2nd TS of Si-O scission in SiO₂ wet etching (etchant HF, water solvent, cluster model Si(OH)₂F-OSiH₃), 3 further explicit waters, etchant at 1 mol/L, associative path; at this point: H transfer by B3LYP-D4/C-PCM → d(Si–O) for the bond to the leaving group 1.822 Å, magnitude of the imaginary wavenumber 519 cm^-1
amorphous indium gallium oxide with an atomic In:Ga ratio of 1:1, O atom (bonded to 3 In and 1 Ga at 1.93 to 2.43 Å), quenched structure 2, no defects by r2SCAN with semicore states (remark: such values missed their lab check; a learned potential made the glass) → ¹⁷O C_Q -4.13 MHz
amorphous HfO2 with 6.7 OH per nm², surface O atom (bonded to H and Hf, and to Ga of the adsorbate; donating an H bond to O; 1.3 Å below the adsorbate-free surface's top heavy atom) beside intact adsorbed GaMe3, coverage 0.84 per nm² by r2SCAN ΔSCF on r2SCAN+rVV10 geometries (remark: its lab check passed, but had no case like this; one small patch, and a learned potential made the glass) → O 1s binding energy (referenced to the vacuum level of the adsorbate-free surface, calibrated to one measured line) 535.57 eV, XPS chemical shift of O 1s from the substrate component 1.22 eV, O 1s XPS shift due to initial-state effects, measured from the substrate's own peak 0.40 eV, ΔBE_final(O 1s) vs. substrate peak 0.82 eV
freestanding (101̄0)-oriented film of wurtzite ZnO (P63mc, 5 cation layers thick), uncovered surfaces by one-shot HSE06 on r2SCAN+rVV10 orbitals and geometries (remark: not checked against measurements; the k-mesh can miss a band edge) → electron affinity measured from the bulk E_C to the mean of the two surface vacuum levels 4.75 eV
appearance of O⁺ from gaseous MoOClBr under electron impact (co-products: MoClBr + 2 e⁻) by B2GP-PLYP-D3(BJ)//ωB97X-D3(BJ) (remark: not checked against measurements) → minimum energy thermochemically required for the reaction at 0 K 20.54 eV
gaseous WO2(OiPr)2 by PBE0-D3(BJ) → molecular dipole moment 3.15 D, energy of the highest-lying occupied molecular orbital -8.36 eV, calculated HOMO-LUMO separation 7.33 eV, zero-point vibrational energy (ZPVE) 533.9 kJ mol⁻¹, standard entropy S° at 298 K 513 J/(mol K), harmonic ν̃ of the most intense IR band 1143 cm^-1
gas-phase dissociative electron attachment e⁻ + Nb(NtBu)Br → Nb(NtBu) + Br⁻ by r2SCAN-D4//ωB97X-D3(BJ) (remark: not checked against measurements) → minimum energy thermochemically required for the reaction at 0 K 0.80 eV
neutral Ti atom interacting with a neutral Te atom in vacuum, most stable electronic state found, E = 0 for the dissociated atoms by scalar-relativistic Hartree-Fock (remark: not checked against measurements) → V(r = 2 Å) 2.398 eV, V(r = 2.2 Å) -0.024 eV
F on O's site in amorphous In-Ga-Zn oxide (In:Ga:Zn = 2:1:2), Fermi level at the conduction band minimum, against ½F2 and ½O2 by DD-PBE0 (remark: a learned potential made the glass; not checked against measurements; some sites trap no further electrons; some of its traps are shallow in r2SCAN, and may ionise in a larger cell) → standard deviation of the site-dependent formation energy for the charge state q = -1 0.55 eV
bare TiN(100), reaction MoOCl4 → MoOCl3* + Cl* at a full inhibitor layer of pyridine (bound by pyridine → C5H4N* + ½ H2; 4.5 per nm²), 1.78 nm² cell, gas at 10 Pa by transition-state theory on rev-vdW-DF2//r2SCAN+rVV10 (remark: not checked against measurements; a product has no bond to the surface, and might desorb; each molecule is taken to wait as the bound ion; its electronic state is in doubt; the adsorbed precursor is ionized, so this holds only at about one per cell; the product can fall back, so it assumes a further step that takes 1 s; with estimated vibrations) → log10 of the site-normalized net reaction rate in s⁻¹ at 250 °C, with competing channels neglected -4.3, log10 of the site-normalized net reaction rate in s⁻¹ at 400 °C, with competing channels neglected -3.7, log10 of the site-normalized net reaction rate in s⁻¹ at 550 °C, with competing channels neglected -3.5
Mo [Im-3m], slip by 1/2[1-11] on (110), under 2% compressive biaxial strain in the plane by LDA on r2SCAN geometries (remark: not checked against measurements) → unstable stacking energy, atoms relaxed only perpendicular to the fault plane 1410 mJ/m²
PF₃(a) → PF₂(a) + F(a) on RhAl(110)-Al/Rh by harmonic transition-state theory on optB88-vdW//rev-vdW-DF2 (remark: the same calculation in rev-vdW-DF2 missed its lab check on barriers) → log10(k_f/s⁻¹) at 200 °C 4.6, log10(k_f/s⁻¹) at 300 °C 6.1, log10(k_f/s⁻¹) at 400 °C 7.2, lg(k_rev/s⁻¹) at 300 °C, site-normalised, unit coverages 3.3, log10 γ at 300 °C, γ = reaction probability per gas-surface collision 0.0
pristine Cu(111), reaction Hf(OiPr)4 → C12H27HfO4* + H* (by C-H scission; Hf(OiPr)4 = tetraisopropoxohafnium) at a full inhibitor layer of butanethiol (bound by BuSH → C4H9S* + ½ H2; 6.1 per nm²), A = 1.48 nm², P = 10 Pa by transition-state theory on optB88-vdW//r2SCAN+rVV10 (remark: not checked against measurements; a surface atom is drawn up, over an unknown barrier; from a constrained structure, not a true saddle; with estimated vibrations) → Arrhenius activation energy of the surface reaction starting from the adsorbed state at 250 °C 3.35 eV, common logarithm of the forward reaction rate coefficient (per second, from the adsorbed state) at 250 °C -20.3, log10 of the reactive uptake coefficient at 250 °C -31.4
first transition state in the aqueous cleavage of the Si-Si bond of SiH(OSiH3)2-SiH3 (a cluster model of silicon's native oxide) by water, 3 further explicit waters, in pure water, associative path; at this point: Si-O forms and 2 H transfers by ωB97M-V/SMD//B3LYP-D4 → Si-Si Wiberg bond order (bond to the leaving group) 0.90, charge of the central Si in Knizia's intrinsic atomic orbital scheme 1.22 e, IAO partial charge of the leaving silicon atom 0.29 e, WBI of the forming Si–O bond 0.51
tetragonal ZrO₂:Te (P42/nmc, Te at 12.5% of cations), σ = 0, single SQS configuration, Zr₂₈Te₄O₆₄ by HSE06 hybrid DFT (remark: the same calculation in r2SCAN+rVV10 missed its lab check; the tetragonal cell is distorted, and is tetragonal only on average; the cell is held, and may deform if free) → tr(ε^S)/3 (static, relative) 48.3, smallest eigenvalue of the static ε_r tensor at zero strain change 25.4, intermediate principal value of the clamped static dielectric tensor 37.9, largest eigenvalue of the static dielectric tensor at fixed strain 81.6
antipolar Pbca ZrO₂ co-doped with 6.25% Y and 6.25% Ga on the cation sublattice and charge-compensated by 3.12% vacancies on the O sublattice, σ = 0, single SQS configuration, Zr₂₈Y₂Ga₂O₆₂ by r2SCAN+rVV10 → average Bader charge of Y 2.25 e, average Bader charge of Zr 2.68 e, average Bader charge of Ga 2.02 e, average Bader charge of O -1.35 e
neutral F atom interacting with a neutral As atom in vacuum, lowest-energy state found, ratio of the interatomic potential to the unscreened nuclear repulsion by scalar-relativistic r2SCAN (remark: not checked against measurements) → φ(r = 1 Å) 0.00877, φ(r = 1.1 Å) 0.00489, φ(r = 1.2 Å) 0.00233, φ(r = 1.3 Å) 0.000657, φ(r = 1.4 Å) -0.000414, φ(r = 1.5 Å) -0.00109
Cu₂O(100) with 5.6 bridging OH/nm² (model of native copper oxide), reaction [C6H6N]* + MoCl5 → Cl* + [C6H6N]MoCl4 at a full inhibitor layer of aniline (bound by aniline + OH* → C6H6N* + H2O; 4.2 per nm²), A = 1.43 nm², P = 10 Pa by transition-state theory on HSE06-D3(BJ)//r2SCAN+rVV10 (remark: not checked against measurements; a surface atom is drawn up, over an unknown barrier; from a constrained structure, not a true saddle; in the adsorbed product the ligand only bridges to the surface; its electronic state is in doubt; other bonds change too; the adsorbed precursor is ionized, so this holds only at about one per cell; with estimated vibrations) → log10 of the site-normalized net reaction rate in s⁻¹ at 250 °C, with competing channels neglected -14.2, log10 of the site-normalized net reaction rate in s⁻¹ at 400 °C, with competing channels neglected -11.0, log10 of the site-normalized net reaction rate in s⁻¹ at 550 °C, with competing channels neglected -9.0
wurtzite-type Al₀.₆₇Sc₀.₃₃N with gallium substituted on 16.7% of the cation sites, (0001)-oriented film at +2% biaxial strain, single Al₂₄Sc₁₆Ga₈N₄₈ special quasirandom structure, monodomain by r2SCAN+rVV10 (remark: this method missed its lab check) → effective piezoelectric coefficient d33,f of a clamped film along the film normal 17.61 pm/V
diffusion of the interstitial N along the Σ3 (111)[1-10] symmetric tilt grain boundary in CsCl-type NiAl by r2SCAN meta-GGA (remark: not checked against measurements) → E_seg relative to the same defect in bulk NiAl (negative = bound) -1.22 eV
Co(CH₃)Cl* + H* → CoCl* + CH₄* step on the (0001) surface of Co by rev-vdW-DF2 (remark: this method puts whole depositions too far uphill) → reaction energy for separately adsorbed reactants and products 0.22 eV
CH₃C(CH₂)OH* → CH₃C(CH)OH* + H* step on the Si-terminated RhSi(011) slab (MnP prototype, axes b < a < c) by harmonic transition-state theory on optB88-vdW//rev-vdW-DF2 (remark: the same calculation in rev-vdW-DF2 missed its lab check on barriers) → log10(k_f/s⁻¹) at 200 °C 6.7, log10(k_f/s⁻¹) at 300 °C 7.8, log10(k_f/s⁻¹) at 400 °C 8.6, lg(k_rev/s⁻¹) at 300 °C, site-normalised, unit coverages 6.8, log10 γ at 300 °C, γ = reaction probability per gas-surface collision -0.2
amorphous HfO2 between Ru(0001) electrodes, model's only O atom bonded to three Hf and two Ru in the amorphous HfO2 in a stack by PBEsol on r2SCAN geometries (remark: atoms' shifts narrowly missed their lab check; one small model of the interface; the stack has a lower, rebuilt form; the shift's zero is unsure by a few tenths of an eV) → initial-state O 1s binding-energy shift (relative to the mean line 3 to 5.5 Å from the metal in the amorphous HfO2) 1.29 eV
MnP-type NiSi [Pnma], Sn migration by the vacancy mechanism, path: the lowest for long-range travel along one line, on Ni's site, paired with a vacancy of Ni by RPBE (remark: a rival form or path lies close; not checked against measurements) → migration volume ΔV_m = ∂E_m/∂P 4.6 Å³, strain derivative of the migration barrier for biaxial strain in the (001) plane (tensile positive) -129 meV/%, strain derivative of the migration barrier for uniaxial stress along [100] (tensile strain positive) -75 meV/%
AlCo [#221], (111) surface, Co termination, Al site 2.36 Å deeper than the outermost atom, 16.3 Å slab with Al-terminated back face, cleaved at a 0.81 Å interplanar gap, geometry optimized with 1×1 periodicity by r2SCAN meta-GGA (remark: r2SCAN probably overstates the clean faces' magnetism) → outward displacement from the ideal bulk position -0.04 Å, displacement parallel to the surface from the ideal bulk site 0.00 Å, Bader charge 2.02 e, minimum Al-Co distance 2.363 Å, atomic magnetic moment 0.00 μB
gaseous AsHCl2, name: dichloroarsine by B2GP-PLYP-D3(BJ)//ωB97X-D3(BJ) (remark: not checked against measurements) → adiabatic IE 9.98 eV, electron affinity (adiabatic) 1.72 eV, anion VDE 3.74 eV
a-Ga₂O₃, hydroxyl's O at interstitial H (charge +1) by r2SCAN with half a core hole (remark: such values missed their lab check; a learned potential made the glass; some sites include a lasting rearrangement of the glass) → photon energy at which the O K-edge absorption cross-section rises to 0.25 Mb (mean of 16 sites, 1 eV broadening, calibrated on the experimental ZnO peak) 534.45 eV, lower end of the range of oxygen K-edge onsets across 16 sites (defined at 0.25 Mb, 1 eV spectral broadening, energy axis calibrated with the measured ZnO peak) 533.83 eV, photon energy at which the O K-edge absorption cross-section rises to 0.25 Mb (highest of 16 sites, 1 eV broadening, calibrated on the experimental ZnO peak) 535.01 eV, standard deviation (1σ) of the O K-edge absorption onset over 16 sites 0.37 eV, centre of gravity of the oxygen K-edge absorption spectrum over 528–548 eV, with 1 eV broadening and calibration to the measured peak of ZnO, averaged across 16 sites 540.52 eV, spectral centre of mass of the O K-edge absorption (528 to 548 eV, 1 eV smearing, calibrated using the measured peak of ZnO, minimum among 16 sites) 540.06 eV
a-In₂O₃, O atom (bonded to 3 In; to 4 In without the defect; 3.90 Å from the defect) at an O vacancy (charge +2; the missing O was bonded to 4 In; nearest metals In at 2.1 Å, In at 2.2 Å, In at 2.3 Å, In at 2.7 Å and In at 3.5 Å) by r2SCAN meta-GGA (remark: not checked against measurements; a learned potential made the glass; the structure isn't a minimum in HSE06; includes a lasting rearrangement of the glass; without the cell's charged background, about 0.2 eV higher per unit of positive charge; with the core hole its sign may differ) → ΔE_B(O 1s, initial state) with respect to the pristine-film O average -0.08 eV, initial-state O 1s core-level binding energy shift relative to the same atom in the defect-free structure -0.37 eV
(2H)_O in low-density a-InGaZnO₄ (density 5.53 g/cm³), average over sites by DD-PBE0 + transition-state theory with r2SCAN prefactors (remark: a learned potential made the glass; not checked against measurements) → lg of the lowest-barrier 2 metal–H → metal–H + hydroxyl rate in s⁻¹, 0 charge state, 100 °C -8.4, lg of the lowest-barrier 2 metal–H → metal–H + hydroxyl rate in s⁻¹, 0 charge state, 250 °C -2.2, lg of the lowest-barrier 2 metal–H → metal–H + hydroxyl rate in s⁻¹, 0 charge state, 400 °C 1.3
IrF3 [R-3c] by rev-vdW-DF2 (remark: not checked against measurements) → harmonic formation enthalpy at 298 K relative to solid Ir and gaseous F₂ at 1 bar -1.326 eV per atom
NO on unpassivated, bare Ir(111), molecular adsorbate, areal density 0.98 nm⁻² by r2SCAN+rVV10 (remark: this method missed its lab check) → E_ad (negative values indicate attraction to the surface) -2.14 eV
amorphous In-Ga-Zn oxide (In:Ga:Zn = 10:1:1), Zn atom (bonded to 4 O; to 5 O without the defect; 3.95 Å from the defect) at an O vacancy (charge +2; the missing O was bonded to 2 In and 1 Ga; nearest metals In at 2.0 Å, In at 2.2 Å, Ga at 2.3 Å, In at 3.6 Å and Zn at 3.8 Å) by r2SCAN meta-GGA (remark: not checked against measurements; a learned potential made the glass; includes a lasting rearrangement of the glass; without the cell's charged background, about 0.2 eV higher per unit of positive charge; with the core hole its sign may differ) → ΔE_B(Zn 1s, initial state) with respect to the pristine-film Zn average -0.37 eV, initial-state Zn 1s core-level binding energy shift relative to the same atom in the defect-free structure 0.12 eV